{"compound": "a-InGaZnO4 (low density, 4.75 g/cc)", "system": "Ga atom (with a share of the trapped electrons; neighbours O at 1.84, 1.84 and 1.95 Å; nearest metal In at 2.68 Å; 1.63 Å from the defect) at an O vacancy (charge 0; the missing O was bonded to 1 In and 2 Ga; nearest metals In at 1.6 Å, Ga at 1.6 Å, Ga at 2.5 Å, Ga at 3.3 Å and Ga at 3.6 Å)", "method": "r2SCAN", "remark": "a learned potential made the glass; includes a lasting rearrangement of the glass", "Δn_s in the atomic sphere relative to the same atom without the defect": 0.07}